First-principles data

the gas-phase dissociative ionization e⁻ + RuCpEt → RuEt + Cp⁺ + 2 e⁻; B2GP-PLYP-D3(BJ)//ωB97X-D3(BJ) (remark: not checked against measurements; a species has a lower, rearranged form); thermochemical threshold at 0 K 12.72 eV
MFM capacitor at V = 0 (film: Pca21 Hf0.5Zr0.5O2 (001), both electrodes: Pt (111)), 8 cation planes thick, ordered alloy, fcc Pt strained to fit the film, abrupt single-domain model, polarization counted from cubic fluorite, polarized from bottom to top, with one O moved from the film's outermost layer into the electrode at the top interface, one per 53 Å², neutral cell; LDA on r²SCAN+rVV10 geometries (remark: not checked against measurements; the electrode is strained by up to 5.7%; an unfinished lab check has two electrodes in the wrong order); energy to remove that O from the film and insert it into the electrode 3.69 eV
InGaZnO4 (amorphous, quench rate = 3 K/ps), O atom (bonded to 1 In, 1 Ga and 2 Zn; 3.26 Å from the defect) at interstitial H (charge -1; as H on metal; nearest metals Zn at 1.8 Å, In at 1.9 Å, Zn at 2.5 Å, In at 3.4 Å and Zn at 3.5 Å); LAK on r²SCAN geometries (remark: such values missed their lab check; a learned potential made the glass; usually not the lowest form at this charge; includes a lasting rearrangement of the glass); C_Q(¹⁷O) -2.47 MHz
insertion SiCl4(g) + SiF2(g) → SiCl3SiClF2(g); transition-state theory with Eckart tunneling on r²SCAN-D4//ωB97X-D3(BJ) (remark: the same calculation in ωB97M-V missed its lab check on rates; may be far slower at low pressure); log₁₀ of the second-order rate constant (cm³ molecule⁻¹ s⁻¹) in the infinite-pressure limit at 100 °C -21.4; log₁₀ of the second-order rate constant (cm³ molecule⁻¹ s⁻¹) in the infinite-pressure limit at 200 °C -19.9; log₁₀ of the second-order rate constant (cm³ molecule⁻¹ s⁻¹) in the infinite-pressure limit at 300 °C -18.9; log₁₀ of the second-order rate constant (cm³ molecule⁻¹ s⁻¹) in the infinite-pressure limit at 400 °C -18.1
gaseous GaMe2(OSiMe3), name: dimethyl(trimethylsiloxo)gallium; ωB97X-D3(BJ); zero-point energy 5.114 eV
a single Ru adatom on Mo(110) with Si in a quarter of its top layer; RPBE (remark: the same calculation in r2SCAN+rVV10 missed its lab check on metal adatoms; the added element's arrangement is assumed); atomic adsorption energy with respect to the isolated atom (negative means binding) -5.487 eV
In3Zr (No. 139), at the r2SCAN equilibrium geometry; DFT (r2SCAN); ρλ along the a axis at constant λ 18.4 ×10⁻¹⁶ Ω m²; (ρ₀λ)_c, constant mean free path 40.5 ×10⁻¹⁶ Ω m²; ratio λ/⟨σ⟩ of mean free path to direction-averaged conductivity (constant λ) 22.5 ×10⁻¹⁶ Ω m²
vacuum-separated HfO2 (100) slab containing 6 cation planes and constructed from the non-centrosymmetric orthorhombic structure (space group Pca2_1), polar axis ∥ c, surface O-to-F exchange (2 F per O) at a coverage of 1 exchanged O per 25 Å² on each face; HSE06 on r²SCAN+rVV10 geometries (remark: this method missed its lab check; the k-mesh can miss a band edge); ionization energy (IE) from the bulk VBM to the mean vacuum level of the two faces 9.10 eV
gaseous TaO(OH)2, name: dihydroxooxotantalum; CCSD(T)//ωB97X-D3(BJ) (remark: not checked against measurements); IE_v 8.23 eV; adiabatic ionisation potential (AIP) 7.78 eV; electron affinity (vertical) 1.10 eV; EA (adiabatic) 1.26 eV; vertical detachment energy (VDE) of the anion 1.34 eV
Al + Tc system (two neutral atoms in free space), lowest-lying state found, measured from the free-atom dissociation limit; scalar-relativistic LDA (remark: not checked against measurements); interaction potential at an internuclear distance of 1.8 Å -0.711 eV; interaction potential at an internuclear distance of 2 Å -2.528 eV; interaction potential at an internuclear distance of 2.2 Å -3.120 eV
gas-phase reaction BiH2(NEtMe) → BiH3 + MeN=CHMe; r²SCAN-D4//PBE0-D3(BJ) (remark: not checked against measurements); heat of reaction at 298 K (ΔH, negative if exothermic) 46.2 kJ mol⁻¹
the gas-phase dissociative electron attachment e⁻ + CuCl(CNMe) → Cu(CNMe) + Cl⁻, CNMe: methyl isocyanide; B2GP-PLYP-D3(BJ)//ωB97X-D3(BJ) (remark: not checked against measurements); thermochemical threshold at 0 K 1.78 eV
gas-phase reaction InMe2(NiPr2) → InMe2 + NiPr2; a collision-limit estimate on r²SCAN-D4//PBE0-D3(BJ) (remark: not checked against measurements); log10 of the upper limit to the high-pressure-limit rate constant (s⁻¹) at 200 °C -5.4; log10 of the upper limit to the high-pressure-limit rate constant (s⁻¹) at 300 °C -1.0; log10 of the upper limit to the high-pressure-limit rate constant (s⁻¹) at 400 °C 2.2
reaction Al(Me-amd)* → Al* + Me-amd* on Al-terminated θ-CuAl2(001) precovered with 8.2 N per nm², 1.46 nm² cell, Me-amd: N,N'-dimethylacetamidinate; harmonic transition-state theory on rev-vdW-DF2 (remark: this method missed its lab check on clean surfaces' barriers; the surface itself rearranges; the saddle has no imaginary mode on a rigid slab; the search may have missed a lower arrangement of the layer; may include a further rebuilding of the surface; the barrier may be too low, as DFT didn't follow the whole path; DFT didn't follow the whole path); log10 k_fwd (s⁻¹) at 200 °C -1.7; log10 k_fwd (s⁻¹) at 300 °C 0.4; log10 k_fwd (s⁻¹) at 400 °C 1.9
the gas-phase reaction InH2(OiPr) → InH(OiPr) + H; a collision-limit estimate on CCSD(T)//PBE0-D3(BJ) (remark: not checked against measurements); log10 of the upper limit to the high-pressure-limit rate constant (s⁻¹) at 200 °C -15.9; log10 of the upper limit to the high-pressure-limit rate constant (s⁻¹) at 300 °C -10.3; log10 of the upper limit to the high-pressure-limit rate constant (s⁻¹) at 400 °C -6.3
vacuum-separated ZrO2 (111) slab containing 3 cation planes and constructed from the non-centrosymmetric orthorhombic structure (space group Pca2_1), polar along c, each face carrying 4 H2O per 46 Å² cell, with 1 H⁺ fewer on the positive face and 1 more on the negative face; one-shot HSE06 on r²SCAN+rVV10 orbitals and geometries (remark: not checked against measurements); surface energy γ (mean of both faces, relative to the crystal and free H2O at 0 K) -0.2 J/m^2; ΔE vs. bulk m-phase (P21/c) and free H2O at 0 K -26.1 meV per cation; energy of the parent bulk crystal relative to the bulk monoclinic (P21/c) phase 62.4 meV per cation; reaction energy per cell of the bare film taking up H2O (negative when exothermic) -7.874 eV